Calculated properties

- rock-salt SrSe [Fm-3m], (210) surface, ending in half a plane of SrSe over SrSe: r2SCAN+rVV10 occupied surface-state level above the bulk VBM 0.25 eV, direction-averaged surface stress (tensile positive) 0.5 N/m
- monoclinic IrO6Sr3 [P21/c], (010) surface, O termination above O and SrO: DFT (r2SCAN) occupied surface-state level above the bulk VBM 0.23 eV, direction-averaged surface stress (tensile positive) 0.0 N/m
- Wadsley–Roth Nb9O25P [I-4], (120) surface, O termination above O, O, O and O: DFT (r2SCAN) occupied surface-state level above the bulk VBM 0.61 eV, energy of the lowest unoccupied surface state below the CBM 0.34 eV, direction-averaged surface stress (tensile positive) 1.0 N/m
- Lu2ZnO4 [C2/m], (001) surface, ending in O over Lu: DFT (r2SCAN) occupied surface-state level above the bulk VBM 0.20 eV, direction-averaged surface stress (tensile positive) 1.2 N/m